{"compound": "amorphous InGaZnO4 of low density (5.53 g/cm³)", "system": "In atom (bonded to 5 O at 2.10 to 2.22 Å), defect-free, quenched sample 8", "method": "HSE06 on r2SCAN geometries", "remark": "such values missed their lab check, which had only other elements; a learned potential made the glass", "quadrupole coupling C_Q of ¹¹⁵In [MHz]": -158}